Calculated properties

HSEsol predicts that C6H12S2 (P-1) has a computed band-gap energy of 3.32 eV.
GGA-PBEsol predicts that Pb5Se4Te (I4/m) has a V/N of 29.4 Å^3/atom.
HSE predicts that AlNaSe2 (P-3m1) has a me* of 0.39 mₑ.
PBEsol+SOC predicts that Al9N2Y3 (P-3m1) (using the Al9In3N2 cell parameters) has an average DOS within approximately ±0.4 eV of the Fermi level of 0.446 states/eV per atom.